Simulation summary

According to HSEsol, BaSrPdZn in R3m has a theoretical E_g of 0.00 eV.
According to OFR2, LaIr2Ga2 in I4/mmm has a density of states within about 0.2 eV of the Fermi energy of 0.456 states/eV per atom.
At the mBEEF level, CsNa4CuO2Se in P4/mmm, #123 shows a theoretical direct band gap of 1.733 eV.
According to r2SCAN, ordered Sc0.5In0.5N in P4/nmm, #129 has a theoretical direct band gap of 1.015 eV.
At the MACE-MPA-0 (machine-learned potential) level, HfNbSi2C4 in P3m1, #156 (under biaxial strain of -0.75% in the (0001) plane) shows a cell volume per atom of 12.8 Å^3/atom.
At the RPA@r2SCAN level, MgCuP in P63mc shows an energy relative to the F-43m phase of -5.44 meV per atom.
At the PBEsol level, HfNbAg in P4/nmm, #129 shows a K_0 of 146 GPa.
According to LDA, ordered Cs0.5Rb0.5I in P4/mmm, #123 has a cell volume per atom of 40.8 Å^3/atom.
At the LDA level, ordered Sn0.25Ge0.125Si0.625 in Cmm2, #35 shows an enthalpy of formation of 0.10 eV/atom.
At the PET-MAD-S 1.6 (machine-learned potential) level, NaBe4As3 in R-3m shows a K_0 of 63 GPa.
At the r2SCAN level, Sc3ZrSb2 in P-4m2, #115 shows a bulk resistivity × MFP, c direction of 55.15 10⁻¹⁶ Ω m².
At the PBEsol level, Mg2Y in I4/mmm, #139 shows an elastic Debye temperature θ_D of 319.7 K.
At the HSE06 level, CaSb in P6_3/mmc, #194 shows a theoretical E_g of 0.00 eV.
At the TM level, AuNi2Zn in I-4m2 shows a cell volume per atom of 12.6 Å^3/atom.
At the PBEsol level, Ba3Sr3S2Se4 in C2 shows a ⟨ε_∞⟩ of 5.311 and a n_avg (long-wavelength limit, mean over directions) of 2.304.
According to r2SCAN, Sr2Pb in Fm-3m, #225 (remark: doubtful) has a m_e* of 0.51 m_0.
At the HSE06 level, ZrCuGa2 in P4/nmm shows a density of states within about 0.2 eV of the Fermi energy of 0.348 states/eV per atom, a VRH shear modulus G of 66.91 GPa, a Young's modulus (Voigt–Reuss–Hill average) of 166.2 GPa, a C11 of 200.0 GPa, a C12 of 74.25 GPa and a C13 of 63.85 GPa.
At the PBEsol level, MgMn3SeSTe2 in Pm, #6 (using the MgCd3SeSTe2 cell parameters) shows a frequency of the lowest Γ-point optical mode (negative values denote imaginary frequencies) of 43.73 cm⁻¹.
According to AM05, AgZn2InS4 in I-42m has a theoretical E_g of 1.07 eV. In experiments on Ag0.5In0.5ZnS2 (alloy), the optical gap is 1.95 eV (solid solution of ZnS and AgInS2).
At the r2SCAN+D3(BJ) level, At2Br in C2 shows an enthalpy of formation of -0.45 eV/atom.
At the PBEsol level, NaAuF6 in R-3, #148 shows a frequency of the lowest Γ-point optical mode (negative values denote imaginary frequencies) of -57.73 cm⁻¹, a ⟨ε_∞⟩ of 2.708, a n_avg (long-wavelength limit, mean over directions) of 1.646 and a n_e − n_o of 0.090.
According to PBEsol+U+SOC, CuAgCoBr4 in I-4, #82 has a magnetic moment of 0.43 Bohr magnetons per atom.
According to PBEsol, MgGeF4 in Amm2, #38 has a cell volume per atom of 11.8 Å^3/atom.
At the HISS+SOC level, TiPtGa in P63/mmc shows a theoretical E_g of 0.00 eV.
According to HSE06, Ba2AuO2Br in R-3m, #166 (remark: doubtful: it includes the strain energy of another functional's geometry) has an enthalpy of formation of -2.13 eV/atom.
At the r2SCAN+rVV10 level, D022-Mn3Ga (-2% strain applied along the [001] axis) shows a magnetic moment of 0.49 Bohr magnetons per atom. Experimentally, unstrained Mn3Ga (D0_22, I4/mmm) has a saturation moment per atom of 0.1 μB.
According to HSE06, YSc2AlN4 in R-3m (at 9 GPa) has a cell volume per atom of 10.9 Å^3/atom.
According to PET-OMat-S (machine-learned potential), Sc3C2 in R-3m has an enthalpy of formation of -0.49 eV/atom.
At the PET-OMat-S (machine-learned potential) level, ScPt2Sn in P4/mmm, #123 (remark: without LO-TO splitting) shows an ω_max(Γ) of 203 cm⁻¹.
At the optPBE-vdW level, BaPb2SnTe4 in P2/m, #10 shows a cell volume per atom of 37.6 Å^3/atom.
According to PBEsol, zinc silicon nitride (ZnSiN2) in R-3m, #166 has a unit-cell parameter a of 2.821 Å, a lattice parameter c of 14.90 Å, a crystal density of 5.893 g cm⁻³, an average nearest-neighbor distance ⟨d_NN⟩ of 1.986 Å, a minimum first-shell distance around Si of 1.916 Å and a d_max from Si to its first coordination shell of 1.916 Å.
According to HSE06, CaAgF4 in I4/mcm, #140 has an enthalpy of formation of -2.52 eV/atom.